crystal & space group & system & functional & remark & result \\
\hline
Ti3Se4 & P63/m & N substituting for Se (6-fold site), 12.5% N & AM05 & - & DOS within ~0.4 eV of E$_F$ 0.658 states/eV per atom \\
Hf$_2$ZrTaS$_8$ (hafnium zirconium tantalum sulfide) & No. 10 & Nb substituting for Hf (NbHf) (site 1 of 2), 1-in-4 replacement & HSE06+D3(BJ) & - & DOS within ~0.4 eV of E$_F$ 0.287 states/eV per atom \\
MnNb$_2$Ge (manganese niobium germanide) & No. 40 & - & LDA & - & DOS within ~0.4 eV of E$_F$ 0.620 states/eV per atom; excess enthalpy over a mechanical mixture of Pm$\bar{3}$n Mn$_3$Ge and Pm$\bar{3}$n Nb$_3$Ge -11.13 meV per atom \\
ZrTi3Ge2 & I4mm & - & WC & - & DOS within ~0.4 eV of E$_F$ 0.974 states/eV per atom \\
Pt$_2$CuAl intermetallic & No. 123 & Sc substituting for Cu (ScCu), 1-in-8 replacement & HSE06 & - & DOS within ~0.4 eV of E$_F$ 0.205 states/eV per atom \\
Ti2Co3Ni & R-3m & - & r2SCAN+rVV10 & doubtful: the cells may be in different spin or electronic states, so their differences needn't come from the stated change & DOS within ~0.4 eV of E$_F$ 1.292 states/eV per atom \\
Y$_4$Ru$_3$Rh intermetallic & No. 123 & - & r2SCAN & - & DOS within ~0.4 eV of E$_F$ 0.627 states/eV per atom \\
GeSi$_4$Sn & No. 164 & neutral vacancy on the Si sublattice (VSi) (site 3 of 4), supercell size: 36 atoms & rev-vdW-DF2 & - & DOS within ~0.4 eV of E$_F$ 0.188 states/eV per atom \\